bulk SiGe (F-43m) in which 3.12% of the germanium sites are occupied by vanadium (impurity density 7.3×10²⁰ cm⁻³), ordered alloy, periodic array of neutral dopants, at the undoped r2SCAN lattice, no spin-orbit coupling | DFT (r2SCAN) (remark: not checked against measurements) | mean energy of the lowest minority-spin V d level in the conduction band (above the valence band edge): 1.91 eV | bottom of the lowest minority-spin V d level in the conduction band (above the valence band edge): 1.39 eV | top of the lowest minority-spin V d level in the conduction band (above the valence band edge): 2.51 eV | filling of the lowest minority-spin V d level in the conduction band: 0.0 % | share on V of the lowest minority-spin V d level in the conduction band: 35 %